Simulation summary

formula & symmetry & system & functional & computed minimum vertical band gap [eV] & experimental value \\
\hline
C$_4$H$_6$N$_2$O$_4$ & P$\bar{1}$ & - & TASK & 3.798 & - \\
zinc monosulfide & P3m1 & -2% biaxial strain in the (10-10) plane & HSE06 & 3.453 & unstrained ZnS (sphalerite, F-43m): band gap 3.6 eV (at Γ) \\